Simulation summary

| formula | symmetry | method | result |
|---|---|---|---|
| C6H8B2O4 | P-1, #2 | r2SCAN+rVV10 | number of electrons in occupied 2p states per C atom 2.9; centroid of the occupied C 2p PDOS (E_VBM = 0) -3.98 eV; number of electrons in occupied 1s states per H atom 0.5; centroid of the occupied H 1s PDOS (E_VBM = 0) -6.15 eV; number of electrons in occupied 2p states per B atom 1.3; centroid of the occupied B 2p PDOS (E_VBM = 0) -5.25 eV |
| CsMg4Mn6O15 | Im-3m, #229 | r2SCAN+U | interband contribution to ε2 at 3 eV 2.5; interband contribution to ε2 at 5 eV 7.3 |